{"compound": "cubic metallic silver", "space_group": "Fm-3m", "system": "manganese replacing silver at the pure edge (1/2)⟨110⟩ dislocation, 1/2⟨110⟩(111) slip system, dislocation line along ⟨112⟩, one defect every 9.9 Å along the dislocation", "method": "GGA-PBEsol", "distance from Mn to its nearest atom (at the core) [Å]": 2.75, "Löwdin charge of Mn (at the core) [e]": 0.41, "Hirshfeld moment of Mn (at the core) [μB]": 3.95, "distance of its best site from the core's centre [Å]": 6.4, "excess Voronoi volume of its best site in the clean core [%]": -2.1}
{"compound": "Mn atom inserted into amorphous Al2O3", "system": "in the +2 charge state, mean over the most stable site of each cell", "method": "r²SCAN", "remark": "this method missed its lab check; a learned potential made the glass", "distance from Mn to its nearest atom [Å]": 2.04}